Relaxed structures from a DFT study of interstitial H near the interface of h-BN on monolayer WSe2

They can include metastable forms and reference structures, such as a clean host or a free molecule. Learned potentials proposed many of the starting structures, and made any amorphous part.

A periodic cell (B84HN84Se32W16, charge +1), relaxed in r2SCAN+rVV10:
217
Lattice="13.1978 0 0 0 11.4296 0 0 0 16.7688" pbc="T T T"
Se 1.886 0.2 1.602
Se 5.186 0.196 1.6
Se 8.485 0.197 1.598
Se 11.783 0.194 1.599
Se 0.235 3.05 1.601
Se 3.538 3.052 1.606
Se 6.836 3.051 1.599
Se 10.136 3.052 1.599
Se 1.885 5.913 1.632
Se 5.188 5.915 1.607
Se 8.485 5.908 1.599
Se 11.782 5.912 1.601
Se 0.238 8.77 1.603
Se 3.538 8.771 1.603
Se 6.838 8.767 1.601
Se 10.136 8.765 1.599
W 1.886 2.103 3.268
W 5.189 2.099 3.266
W 8.487 2.1 3.263
W 11.786 2.098 3.264
W 0.227 4.951 3.27
W 3.545 4.954 3.277
W 6.838 4.956 3.266
W 10.135 4.958 3.264
W 1.89 7.827 3.273
W 5.187 7.819 3.269
W 8.487 7.813 3.264
W 11.787 7.815 3.266
W 0.236 10.675 3.266
W 3.538 10.675 3.267
W 6.838 10.674 3.264
W 10.135 10.672 3.264
Se 1.885 0.199 4.932
Se 5.188 0.195 4.931
Se 8.486 0.198 4.929
Se 11.782 0.195 4.93
Se 0.233 3.049 4.935
Se 3.54 3.048 4.936
Se 6.838 3.051 4.931
Se 10.136 3.051 4.929
Se 1.883 5.911 4.931
Se 5.191 5.914 4.936
Se 8.486 5.909 4.931
Se 11.78 5.912 4.933
Se 0.235 8.771 4.934
Se 3.539 8.772 4.937
Se 6.84 8.769 4.93
Se 10.134 8.767 4.93
B 2.436 0.484 8.368
B 9.034 0.484 8.361
N 3.849 0.757 8.367
N 10.448 0.757 8.36
B 0.079 1.301 8.363
B 6.678 1.301 8.361
N 1.493 1.574 8.365
N 8.092 1.574 8.358
B 4.321 2.118 8.38
B 10.919 2.118 8.374
N 5.735 2.389 8.366
N 12.334 2.389 8.364
B 1.965 2.934 8.383
B 8.564 2.934 8.374
N 3.378 3.206 8.408
N 9.977 3.206 8.397
B 6.207 3.75 8.37
B 12.805 3.75 8.371
N 1.022 4.023 8.377
N 7.621 4.023 8.369
B 3.85 4.566 8.393
B 10.449 4.566 8.383
N 5.264 4.838 8.383
N 11.863 4.838 8.376
B 1.493 5.383 8.377
B 8.092 5.383 8.368
N 2.908 5.655 8.387
N 9.507 5.655 8.372
B 5.735 6.199 8.372
B 12.334 6.199 8.369
N 0.55 6.472 8.373
N 7.149 6.472 8.367
B 3.379 7.016 8.373
B 9.977 7.016 8.362
N 4.793 7.288 8.371
N 11.392 7.288 8.362
B 1.021 7.833 8.383
B 7.62 7.833 8.376
N 2.435 8.104 8.373
N 9.034 8.104 8.362
B 5.265 8.649 8.381
B 11.863 8.649 8.377
N 0.079 8.921 8.403
N 6.678 8.921 8.4
B 2.907 9.465 8.373
B 9.506 9.465 8.364
N 4.322 9.738 8.373
N 10.921 9.738 8.366
B 0.55 10.281 8.385
B 7.15 10.281 8.382
N 1.965 10.553 8.377
N 8.564 10.553 8.37
B 4.793 11.098 8.369
B 11.392 11.098 8.364
N 6.208 11.37 8.372
N 12.806 11.37 8.372
N 2.433 0.487 11.635
N 9.032 0.488 11.629
B 3.847 0.759 11.632
B 10.446 0.76 11.626
N 0.076 1.304 11.634
N 6.675 1.304 11.632
B 1.49 1.575 11.634
B 8.09 1.576 11.627
N 4.318 2.12 11.643
N 10.918 2.12 11.63
B 5.733 2.392 11.635
B 12.331 2.392 11.63
N 8.561 2.937 11.631
B 3.376 3.207 11.647
B 9.975 3.209 11.627
N 6.204 3.753 11.643
N 12.803 3.753 11.641
B 1.018 4.024 11.646
B 7.619 4.025 11.632
N 10.447 4.57 11.632
B 5.264 4.841 11.648
B 11.86 4.842 11.634
N 8.09 5.386 11.635
B 9.504 5.659 11.629
N 12.332 6.203 11.642
B 0.546 6.476 11.647
B 7.149 6.475 11.636
N 9.975 7.019 11.632
B 4.792 7.292 11.648
B 11.388 7.292 11.632
N 7.618 7.835 11.635
B 2.432 8.109 11.647
B 9.033 8.108 11.629
N 5.261 8.651 11.642
N 11.86 8.652 11.635
B 0.075 8.925 11.634
B 6.677 8.924 11.631
N 2.904 9.468 11.642
N 9.503 9.468 11.63
B 4.319 9.74 11.634
B 10.917 9.741 11.628
N 0.548 10.284 11.635
N 7.147 10.284 11.631
B 1.961 10.557 11.632
B 8.561 10.557 11.627
N 4.79 11.1 11.633
N 11.389 11.101 11.63
B 6.205 11.373 11.628
B 12.802 11.373 11.629
N 1.962 2.937 11.65
N 3.847 4.57 11.669
N 1.491 5.386 11.669
B 2.905 5.658 11.655
N 5.733 6.202 11.652
N 3.376 7.018 11.669
N 1.019 7.835 11.651
B 2.437 0.485 14.892
B 9.035 0.48 14.905
N 3.85 0.755 14.888
N 10.448 0.752 14.907
B 0.075 1.298 14.899
B 6.683 1.294 14.898
N 1.493 1.575 14.903
N 8.092 1.569 14.905
B 4.329 2.105 14.878
B 10.914 2.112 14.887
N 5.736 2.385 14.893
N 12.33 2.385 14.893
B 1.961 2.925 14.896
B 8.564 2.927 14.887
N 3.379 3.203 14.878
N 9.975 3.202 14.866
B 6.218 3.737 14.892
B 12.787 3.742 14.883
N 1.016 4.021 14.899
N 7.621 4.018 14.893
B 10.44 4.561 14.875
N 5.265 4.832 14.909
N 11.857 4.835 14.878
B 1.429 5.37 14.948
B 8.091 5.378 14.899
N 9.502 5.651 14.892
B 5.742 6.198 14.917
B 12.314 6.196 14.885
N 0.543 6.469 14.903
N 7.144 6.468 14.909
B 9.97 7.013 14.9
N 4.792 7.29 14.914
N 11.386 7.286 14.896
B 1.013 7.838 14.896
B 7.619 7.832 14.892
N 2.435 8.106 14.908
N 9.03 8.101 14.906
B 11.858 8.647 14.888
B 5.271 8.661 14.878
N 0.079 8.917 14.87
N 6.678 8.92 14.862
B 2.91 9.479 14.884
B 9.505 9.462 14.903
N 4.322 9.738 14.884
N 10.92 9.734 14.903
B 0.549 10.282 14.88
B 7.153 10.28 14.88
N 8.564 10.549 14.898
N 1.964 10.555 14.882
B 4.798 11.099 14.886
B 11.39 11.095 14.903
N 6.208 11.367 14.888
N 12.807 11.367 14.895
B 3.889 4.518 14.951
B 3.398 7.073 14.963
N 2.905 5.652 15.218
H 2.865 5.658 16.27

A periodic cell (B84HN84Se32W16, net moment 1 μB), relaxed in r2SCAN+rVV10:
217
Lattice="13.1978 0 0 0 11.4296 0 0 0 16.7688" pbc="T T T"
Se 2.583 0.087 1.606
Se 5.878 0.095 1.604
Se 9.18 0.089 1.599
Se 12.476 0.087 1.605
Se 0.937 2.914 1.56
Se 4.229 2.949 1.603
Se 10.831 2.941 1.599
Se 7.535 2.953 1.595
Se 5.872 5.809 1.605
Se 9.174 5.803 1.598
Se 12.465 5.801 1.604
Se 0.932 8.659 1.607
Se 4.268 8.678 1.551
Se 7.536 8.661 1.605
Se 10.832 8.659 1.587
Se 2.545 5.823 1.678
W 2.571 1.999 3.266
W 5.888 2.007 3.264
W 9.178 1.994 3.262
W 12.505 2.003 3.263
W 0.87 4.757 3.27
W 4.24 4.844 3.272
W 10.82 4.847 3.263
W 7.524 4.854 3.264
W 5.868 7.721 3.265
W 9.195 7.711 3.263
W 12.463 7.708 3.265
W 2.652 7.806 3.27
W 4.237 10.537 3.264
W 0.93 10.563 3.264
W 7.533 10.57 3.262
W 10.823 10.55 3.262
Se 2.583 0.086 4.923
Se 5.878 0.095 4.922
Se 9.18 0.09 4.925
Se 12.475 0.087 4.922
Se 4.23 2.947 4.932
Se 10.831 2.94 4.926
Se 7.535 2.952 4.931
Se 2.545 5.823 4.888
Se 5.875 5.809 4.931
Se 9.174 5.803 4.929
Se 12.465 5.801 4.928
Se 0.93 8.659 4.927
Se 7.537 8.662 4.922
Se 10.831 8.66 4.939
Se 0.935 2.913 4.973
Se 4.268 8.679 4.981
B 2.246 0.506 8.378
B 8.845 0.506 8.364
N 3.66 0.779 8.383
N 10.259 0.779 8.371
B 6.488 1.322 8.379
B 13.087 1.322 8.385
N 1.303 1.594 8.386
N 7.902 1.594 8.369
B 4.131 2.139 8.376
B 10.73 2.139 8.368
N 5.546 2.411 8.372
N 12.145 2.411 8.373
B 1.774 2.956 8.384
B 8.373 2.956 8.371
N 3.187 3.228 8.392
N 9.786 3.228 8.38
B 6.017 3.772 8.371
B 12.615 3.772 8.374
N 0.831 4.045 8.391
N 7.43 4.045 8.379
B 3.659 4.589 8.394
B 10.258 4.588 8.386
N 5.073 4.86 8.383
N 11.672 4.86 8.379
B 1.303 5.405 8.394
B 7.903 5.405 8.386
N 2.717 5.677 8.421
N 9.316 5.677 8.408
B 5.545 6.221 8.377
B 12.144 6.221 8.373
N 0.361 6.494 8.384
N 6.96 6.494 8.38
B 3.188 7.037 8.391
B 9.787 7.037 8.379
N 4.603 7.309 8.387
N 11.201 7.309 8.375
B 0.831 7.854 8.377
B 7.43 7.855 8.371
N 2.246 8.126 8.381
N 8.845 8.126 8.367
B 5.073 8.671 8.383
B 11.672 8.671 8.374
N 6.487 8.943 8.386
N 13.086 8.943 8.387
B 2.717 9.487 8.379
B 9.316 9.487 8.364
N 4.131 9.76 8.393
N 10.73 9.76 8.376
B 0.36 10.303 8.39
B 6.959 10.303 8.385
N 1.774 10.575 8.384
N 8.373 10.575 8.37
B 4.603 11.12 8.392
B 11.202 11.12 8.383
N 6.017 11.392 8.409
N 12.616 11.392 8.41
N 2.241 0.511 11.642
N 8.84 0.511 11.632
B 3.655 0.782 11.638
B 10.254 0.783 11.631
N 6.484 1.328 11.637
N 13.083 1.328 11.64
B 1.298 1.598 11.641
B 7.898 1.6 11.631
N 4.127 2.144 11.649
N 10.726 2.144 11.635
B 5.542 2.415 11.64
B 12.139 2.415 11.637
N 8.369 2.961 11.635
B 9.783 3.232 11.632
N 6.012 3.777 11.649
N 12.612 3.777 11.648
B 7.428 4.049 11.637
N 10.255 4.593 11.637
B 11.668 4.865 11.64
N 7.898 5.41 11.64
B 9.312 5.682 11.634
N 12.14 6.226 11.649
B 6.957 6.498 11.641
N 9.784 7.043 11.637
B 11.197 7.315 11.637
N 7.427 7.859 11.639
B 8.841 8.131 11.633
N 5.07 8.675 11.648
N 11.669 8.675 11.64
B 6.485 8.948 11.636
B 13.081 8.948 11.641
N 2.713 9.491 11.649
N 9.312 9.492 11.634
B 4.127 9.764 11.64
B 10.725 9.764 11.632
N 0.356 10.308 11.641
N 6.955 10.308 11.635
B 1.769 10.58 11.639
B 8.369 10.58 11.63
N 4.598 11.124 11.639
N 11.197 11.124 11.635
B 6.013 11.396 11.633
B 12.61 11.396 11.634
N 1.77 2.96 11.658
B 3.184 3.231 11.655
B 0.827 4.047 11.654
N 3.655 4.593 11.677
B 5.072 4.865 11.655
N 1.299 5.409 11.676
B 2.713 5.681 11.662
N 5.541 6.226 11.658
B 0.355 6.499 11.655
N 3.184 7.042 11.676
B 4.6 7.315 11.654
N 0.828 7.859 11.658
B 2.241 8.132 11.655
B 2.244 0.51 14.896
B 8.842 0.505 14.909
N 3.658 0.78 14.886
N 10.256 0.778 14.903
B 6.489 1.319 14.892
B 13.081 1.322 14.89
N 1.3 1.599 14.899
N 7.899 1.593 14.903
B 4.136 2.13 14.9
B 10.722 2.138 14.902
N 5.544 2.41 14.902
N 12.139 2.411 14.897
B 1.767 2.951 14.92
B 8.37 2.953 14.9
N 3.186 3.228 14.917
N 9.781 3.227 14.891
B 6.024 3.763 14.907
B 12.596 3.768 14.898
N 0.823 4.047 14.912
N 7.427 4.044 14.893
B 10.247 4.587 14.883
N 5.071 4.858 14.928
N 11.664 4.86 14.892
B 7.898 5.404 14.891
N 9.309 5.677 14.866
B 5.549 6.223 14.929
B 12.123 6.221 14.902
N 0.352 6.495 14.922
N 6.952 6.494 14.907
B 9.778 7.037 14.893
N 4.599 7.314 14.918
N 11.194 7.31 14.898
B 0.821 7.863 14.926
B 7.427 7.857 14.906
N 2.243 8.132 14.924
N 8.839 8.126 14.908
B 5.076 8.684 14.891
B 11.664 8.672 14.904
N 6.484 8.945 14.886
N 13.083 8.943 14.9
B 2.716 9.503 14.895
B 9.312 9.487 14.909
N 4.128 9.764 14.879
N 10.726 9.76 14.9
B 0.355 10.307 14.888
B 6.958 10.306 14.885
N 1.77 10.58 14.889
N 8.37 10.575 14.903
B 4.604 11.124 14.876
B 11.197 11.12 14.892
N 6.015 11.392 14.862
N 12.613 11.393 14.867
B 3.692 4.546 14.977
B 1.241 5.396 14.968
B 3.203 7.094 14.973
N 2.712 5.679 15.224
H 2.694 5.691 16.304

A periodic cell (B84HN84Se32W16, net moment 1 μB), relaxed in r2SCAN+rVV10:
217
Lattice="13.1978 0 0 0 11.4296 0 0 0 16.7688" pbc="T T T"
Se 12.256 1.029 1.558
Se 2.351 1.064 1.602
Se 5.655 1.068 1.594
Se 8.952 1.056 1.597
Se 3.993 3.924 1.603
Se 7.294 3.918 1.596
Se 10.586 3.916 1.602
Se 2.388 6.793 1.55
Se 5.657 6.776 1.603
Se 8.953 6.774 1.585
Se 12.251 6.774 1.605
Se 0.703 9.633 1.604
Se 3.997 9.64 1.603
Se 7.3 9.635 1.597
Se 10.596 9.632 1.603
Se 0.666 3.938 1.675
W 0.692 0.114 3.264
W 4.008 0.122 3.263
W 7.299 0.11 3.26
W 10.625 0.119 3.261
W 12.188 2.873 3.267
W 2.361 2.959 3.271
W 5.645 2.969 3.262
W 8.941 2.963 3.261
W 3.988 5.836 3.264
W 7.316 5.826 3.261
W 10.584 5.824 3.262
W 0.773 5.92 3.268
W 2.356 8.652 3.262
W 5.654 8.686 3.26
W 8.943 8.665 3.26
W 12.248 8.678 3.262
Se 2.351 1.062 4.931
Se 5.656 1.067 4.929
Se 8.952 1.056 4.924
Se 0.665 3.939 4.886
Se 3.995 3.925 4.929
Se 7.295 3.919 4.927
Se 10.586 3.917 4.926
Se 5.659 6.778 4.92
Se 8.952 6.775 4.937
Se 12.249 6.774 4.925
Se 0.703 9.631 4.922
Se 3.998 9.639 4.921
Se 7.301 9.635 4.923
Se 10.595 9.633 4.92
Se 12.254 1.028 4.97
Se 2.388 6.794 4.979
B 2.311 0.23 8.375
B 8.91 0.23 8.366
N 3.726 0.502 8.369
N 10.325 0.502 8.369
B 6.553 1.047 8.37
B 13.152 1.046 8.383
N 1.368 1.319 8.393
N 7.967 1.319 8.38
B 4.197 1.863 8.37
B 10.796 1.863 8.373
N 5.611 2.136 8.379
N 12.21 2.136 8.39
B 1.839 2.679 8.394
B 8.438 2.679 8.385
N 3.253 2.951 8.383
N 9.852 2.951 8.378
B 6.083 3.496 8.384
B 12.682 3.496 8.392
N 0.898 3.768 8.418
N 7.496 3.768 8.406
B 3.726 4.312 8.376
B 10.324 4.311 8.371
N 5.14 4.585 8.377
N 11.739 4.585 8.381
B 1.369 5.128 8.388
B 7.968 5.128 8.376
N 2.783 5.4 8.385
N 9.382 5.4 8.372
B 5.611 5.945 8.37
B 12.21 5.945 8.375
N 0.426 6.217 8.379
N 7.025 6.217 8.364
B 3.254 6.761 8.383
B 9.853 6.761 8.373
N 4.667 7.033 8.386
N 11.266 7.033 8.387
B 0.897 7.578 8.378
B 7.496 7.578 8.363
N 2.311 7.851 8.393
N 8.91 7.851 8.375
B 5.139 8.394 8.384
B 11.738 8.394 8.389
N 6.553 8.665 8.369
N 13.152 8.665 8.383
B 2.783 9.211 8.39
B 9.382 9.211 8.38
N 4.197 9.482 8.406
N 10.796 9.482 8.407
B 0.426 10.026 8.376
B 7.025 10.026 8.362
N 1.841 10.299 8.381
N 8.44 10.299 8.369
B 4.668 10.842 8.376
B 11.267 10.842 8.382
N 6.082 11.115 8.366
N 12.681 11.115 8.383
N 2.308 0.234 11.648
N 8.907 0.235 11.633
B 3.723 0.506 11.639
B 10.32 0.506 11.635
N 6.55 1.051 11.634
B 7.964 1.323 11.63
N 4.193 1.867 11.648
N 10.793 1.867 11.647
B 5.609 2.139 11.636
N 8.436 2.684 11.636
B 9.849 2.956 11.639
N 6.079 3.5 11.639
B 7.493 3.773 11.632
N 10.321 4.317 11.647
B 5.138 4.589 11.639
N 7.964 5.133 11.635
B 9.378 5.406 11.636
N 5.608 5.949 11.638
B 7.022 6.222 11.631
N 3.251 6.765 11.647
N 9.85 6.766 11.638
B 4.666 7.038 11.635
B 11.262 7.039 11.639
N 0.894 7.582 11.647
N 7.493 7.582 11.632
B 2.308 7.855 11.639
B 8.906 7.855 11.631
N 5.136 8.399 11.633
N 11.735 8.398 11.639
B 6.55 8.671 11.629
B 13.148 8.671 11.637
N 2.779 9.215 11.637
N 9.378 9.215 11.633
B 4.194 9.487 11.631
B 10.791 9.487 11.632
N 0.422 10.031 11.64
N 7.021 10.031 11.631
B 1.836 10.303 11.637
B 8.435 10.304 11.629
N 4.665 10.848 11.635
N 11.264 10.848 11.638
B 6.079 11.12 11.63
B 12.677 11.119 11.639
N 13.149 1.051 11.656
B 1.365 1.321 11.653
B 12.205 2.138 11.653
N 1.837 2.684 11.675
B 3.253 2.956 11.654
N 12.678 3.5 11.675
B 0.894 3.772 11.661
N 3.722 4.316 11.657
B 11.733 4.59 11.653
N 1.365 5.133 11.675
B 2.781 5.406 11.653
N 12.206 5.949 11.656
B 0.422 6.223 11.653
B 2.317 0.222 14.9
B 8.903 0.229 14.9
N 3.724 0.502 14.903
N 10.319 0.502 14.896
B 6.551 1.044 14.897
B 13.145 1.042 14.918
N 1.366 1.319 14.915
N 7.962 1.318 14.887
B 4.204 1.855 14.906
B 10.776 1.86 14.896
N 5.608 2.135 14.891
N 12.201 2.138 14.909
B 8.427 2.678 14.881
N 3.251 2.949 14.928
N 9.844 2.951 14.889
B 6.079 3.495 14.89
N 7.489 3.768 14.865
B 3.729 4.315 14.929
B 10.304 4.312 14.901
N 5.133 4.585 14.907
N 11.73 4.586 14.921
B 7.959 5.128 14.893
N 2.779 5.405 14.918
N 9.374 5.402 14.897
B 5.607 5.948 14.904
B 12.2 5.954 14.925
N 0.424 6.223 14.924
N 7.019 6.217 14.907
B 3.257 6.776 14.889
B 9.845 6.763 14.901
N 4.664 7.036 14.883
N 11.264 7.034 14.896
B 0.897 7.595 14.893
B 7.492 7.579 14.907
N 2.309 7.855 14.876
N 8.907 7.851 14.897
B 5.139 8.397 14.882
B 11.734 8.399 14.885
N 6.55 8.666 14.9
N 13.149 8.671 14.886
B 2.785 9.215 14.874
B 9.378 9.212 14.891
N 4.195 9.484 14.861
N 10.794 9.484 14.866
B 0.425 10.031 14.895
B 7.023 10.026 14.907
N 1.839 10.301 14.886
N 8.436 10.299 14.902
B 4.67 10.84 14.892
B 11.261 10.843 14.89
N 6.08 11.115 14.902
N 12.679 11.12 14.898
B 1.873 2.638 14.977
B 12.619 3.488 14.966
B 1.384 5.185 14.974
N 0.892 3.77 15.225
H 0.868 3.785 16.304

A periodic cell (B84HN84Se32W16, charge -1), relaxed in r2SCAN+rVV10:
217
Lattice="13.1978 0 0 0 11.4296 0 0 0 16.7688" pbc="T T T"
Se 0.869 0.642 1.573
Se 4.169 0.638 1.571
Se 7.466 0.642 1.575
Se 10.767 0.64 1.575
Se 2.514 3.489 1.569
Se 5.824 3.494 1.569
Se 9.115 3.492 1.573
Se 12.419 3.493 1.574
Se 0.869 6.353 1.566
Se 4.166 6.359 1.567
Se 7.467 6.354 1.567
Se 10.766 6.351 1.567
Se 2.524 9.211 1.571
Se 5.814 9.21 1.573
Se 9.116 9.214 1.569
Se 12.42 9.212 1.567
W 0.868 2.542 3.249
W 4.17 2.549 3.23
W 7.471 2.544 3.249
W 10.768 2.546 3.241
W 2.523 5.397 3.228
W 5.814 5.4 3.228
W 9.118 5.4 3.235
W 12.417 5.401 3.234
W 0.872 8.259 3.234
W 4.168 8.259 3.247
W 7.468 8.259 3.235
W 10.769 8.259 3.232
W 2.518 11.116 3.238
W 5.82 11.115 3.239
W 9.117 11.116 3.239
W 12.419 11.114 3.238
Se 0.868 0.634 4.907
Se 4.168 0.643 4.899
Se 7.467 0.635 4.907
Se 10.768 0.638 4.902
Se 2.523 3.498 4.904
Se 5.814 3.501 4.903
Se 9.12 3.5 4.907
Se 12.415 3.501 4.906
Se 4.166 6.348 4.902
Se 0.871 6.353 4.896
Se 7.465 6.353 4.896
Se 10.766 6.354 4.897
Se 2.515 9.213 4.904
Se 5.822 9.211 4.905
Se 9.119 9.209 4.899
Se 12.418 9.207 4.899
B 10.744 4.431 8.348
N 9.801 5.52 8.348
B 10.273 6.88 8.348
N 11.688 7.153 8.35
N 9.331 7.969 8.35
B 12.159 8.514 8.347
N 0.375 8.785 8.348
B 9.801 9.33 8.348
N 11.215 9.602 8.348
B 0.846 10.146 8.347
B 7.445 10.146 8.349
N 8.859 10.419 8.349
N 13.1 11.234 8.348
B 2.732 0.35 8.369
B 9.331 0.35 8.364
N 4.145 0.622 8.391
N 10.744 0.622 8.383
B 0.375 1.166 8.352
B 6.974 1.166 8.357
N 1.789 1.439 8.358
N 8.388 1.439 8.357
B 4.617 1.982 8.374
B 11.216 1.982 8.364
N 6.031 2.254 8.361
N 12.63 2.254 8.354
B 2.26 2.799 8.36
B 8.859 2.799 8.355
N 3.675 3.071 8.361
N 10.274 3.071 8.351
B 6.502 3.615 8.361
B 13.101 3.615 8.354
N 1.317 3.887 8.359
N 7.915 3.887 8.358
B 4.145 4.431 8.36
N 5.559 4.704 8.362
N 12.158 4.705 8.351
B 1.788 5.248 8.37
B 8.387 5.248 8.366
N 3.202 5.519 8.359
B 6.031 6.065 8.373
B 12.631 6.065 8.364
N 0.846 6.336 8.386
N 7.445 6.336 8.388
B 3.674 6.88 8.359
N 5.089 7.153 8.361
B 1.318 7.696 8.365
B 7.916 7.696 8.365
N 2.732 7.968 8.356
B 5.559 8.514 8.356
N 6.974 8.785 8.353
B 3.202 9.33 8.354
N 4.616 9.602 8.356
N 2.26 10.419 8.352
B 5.087 10.963 8.368
B 11.686 10.963 8.361
N 6.502 11.234 8.354
N 2.731 0.355 11.626
N 9.33 0.354 11.62
B 4.146 0.628 11.639
B 10.744 0.627 11.62
N 0.374 1.171 11.621
N 6.973 1.171 11.634
B 1.79 1.445 11.636
B 8.386 1.443 11.631
N 4.617 1.988 11.646
N 11.215 1.987 11.619
B 6.03 2.261 11.649
B 12.63 2.26 11.627
N 2.26 2.804 11.644
N 8.858 2.804 11.626
B 10.272 3.076 11.624
N 6.502 3.62 11.647
N 13.101 3.62 11.629
B 1.318 3.893 11.645
B 7.914 3.892 11.639
N 10.744 4.436 11.619
B 12.158 4.708 11.626
N 1.788 5.253 11.643
N 8.387 5.253 11.627
B 9.8 5.525 11.623
N 6.03 6.07 11.645
N 12.629 6.069 11.62
B 0.847 6.341 11.634
B 7.443 6.341 11.637
N 3.674 6.886 11.643
N 10.273 6.886 11.615
B 5.088 7.157 11.646
B 11.687 7.157 11.617
N 1.317 7.702 11.622
N 7.916 7.702 11.623
B 2.732 7.973 11.634
B 9.329 7.974 11.62
N 5.56 8.519 11.631
N 12.158 8.518 11.611
B 0.375 8.79 11.617
B 6.973 8.791 11.63
N 3.203 9.335 11.622
N 9.802 9.335 11.615
B 4.617 9.607 11.631
B 11.216 9.607 11.615
N 0.846 10.152 11.613
N 7.445 10.152 11.624
B 2.261 10.424 11.623
B 8.858 10.424 11.623
N 5.088 10.968 11.628
N 11.687 10.968 11.613
B 6.502 11.241 11.633
B 13.102 11.24 11.618
B 3.675 3.078 11.662
N 4.145 4.437 11.651
B 5.557 4.709 11.662
B 3.204 5.524 11.66
N 4.15 0.619 14.835
N 0.848 6.344 14.833
N 7.457 6.342 14.834
B 1.323 7.7 14.849
B 2.737 0.353 14.85
B 9.334 0.357 14.88
N 10.749 0.627 14.854
B 0.383 1.17 14.875
B 6.973 1.176 14.914
N 1.792 1.437 14.861
N 8.394 1.443 14.895
B 4.609 1.993 14.918
B 11.225 1.988 14.876
N 6.036 2.257 14.944
N 12.637 2.258 14.89
B 2.282 2.801 14.928
B 8.865 2.806 14.88
N 10.283 3.075 14.884
B 6.502 3.633 14.928
B 13.117 3.621 14.909
N 1.324 3.892 14.943
N 7.929 3.892 14.864
B 10.755 4.437 14.885
N 12.167 4.71 14.891
B 1.809 5.259 14.916
B 8.394 5.252 14.855
N 9.812 5.525 14.872
B 6.037 6.052 14.915
B 12.64 6.07 14.863
B 3.671 6.871 14.924
B 10.28 6.886 14.875
N 5.095 7.155 14.939
N 11.693 7.16 14.871
B 7.921 7.698 14.867
N 2.733 7.976 14.856
N 9.337 7.974 14.877
B 5.561 8.508 14.906
B 12.164 8.519 14.873
N 0.377 8.791 14.865
N 6.98 8.789 14.895
B 3.206 9.33 14.864
B 9.805 9.335 14.886
N 4.62 9.603 14.881
N 11.219 9.608 14.88
B 7.447 10.15 14.9
B 0.851 10.15 14.869
N 2.263 10.421 14.86
N 8.864 10.424 14.893
B 5.089 10.965 14.87
B 11.691 10.968 14.87
N 6.506 11.238 14.902
N 13.104 11.238 14.874
N 3.674 3.055 14.986
N 5.585 4.711 14.982
N 3.196 5.538 14.984
B 4.152 4.435 15.4
H 4.156 4.438 16.679
